Calculated properties

Calculations on As_Si at the Si core of the 90° Shockley partial dislocation in cubic carborundum (SiC) in F-43m (Burgers vector 1/6⟨112⟩, line along ⟨110⟩, glide plane (111), core structure: glide set, with the double-period reconstruction, one defect per 12.3 Å of line) with r²SCAN yield a dNN(As) at the dislocation core, q = +1 of 1.92 Å, a Löwdin charge on As at the dislocation core in charge state +1 of 0.82 e, a distance of the lowest-energy site from the dislocation core centre, charge state +1 of 2.8 Å and a percentage excess in Voronoi volume, in the pristine core, at its preferred site in charge state +1 of 13.0 %.